First-principles data

Zn₃Ga₂Se₆ (#146), at 300 K / DFT-r2SCAN / κL along a in a single 100 nm grain 2.5 W m⁻¹ K⁻¹ / lattice thermal conductivity along the b axis within a single 100 nm grain 2.5 W m⁻¹ K⁻¹ / c-axis κph within one 100 nm crystallite 3.0 W m⁻¹ K⁻¹
CuBS₂ (#4), at 300 K / DFT-r2SCAN / κL along a in a single 100 nm grain 1.3 W m⁻¹ K⁻¹ / lattice thermal conductivity along the b axis within a single 100 nm grain 1.6 W m⁻¹ K⁻¹ / c-axis κph within one 100 nm crystallite 1.6 W m⁻¹ K⁻¹
ZnAlPS (#160), at 300 K / DFT-r2SCAN / κL along a in a single 100 nm grain 11 W m⁻¹ K⁻¹ / lattice thermal conductivity along the b axis within a single 100 nm grain 11 W m⁻¹ K⁻¹ / c-axis κph within one 100 nm crystallite 6.2 W m⁻¹ K⁻¹
NZP-type RbTi₂(PO₄)₃, at 300 K / DFT-r2SCAN / κL along a in a single 100 nm grain 1.8 W m⁻¹ K⁻¹ / lattice thermal conductivity along the b axis within a single 100 nm grain 1.8 W m⁻¹ K⁻¹ / c-axis κph within one 100 nm crystallite 2.3 W m⁻¹ K⁻¹
thallium bismuth ditelluride (#166), at 300 K / r²SCAN+rVV10 / κL along a in a single 100 nm grain 1.1 W m⁻¹ K⁻¹ / lattice thermal conductivity along the b axis within a single 100 nm grain 1.1 W m⁻¹ K⁻¹ / c-axis κph within one 100 nm crystallite 0.93 W m⁻¹ K⁻¹
manganese thiophosphate (#12), at 600 K / r²SCAN+rVV10 / κL along a in a single 100 nm grain 2.5 W m⁻¹ K⁻¹ / lattice thermal conductivity along the b axis within a single 100 nm grain 2.4 W m⁻¹ K⁻¹ / c-axis κph within one 100 nm crystallite 0.80 W m⁻¹ K⁻¹
Li₂Ni₃AsO₈ (#148), at 600 K / r²SCAN+U / κL along a in a single 100 nm grain 6.1 W m⁻¹ K⁻¹ / lattice thermal conductivity along the b axis within a single 100 nm grain 6.1 W m⁻¹ K⁻¹ / c-axis κph within one 100 nm crystallite 8.0 W m⁻¹ K⁻¹
La2AgP2O (C2/m), at 300 K / DFT-r2SCAN / κL along a in a single 100 nm grain 1.2 W m⁻¹ K⁻¹ / lattice thermal conductivity along the b axis within a single 100 nm grain 3.2 W m⁻¹ K⁻¹ / c-axis κph within one 100 nm crystallite 1.5 W m⁻¹ K⁻¹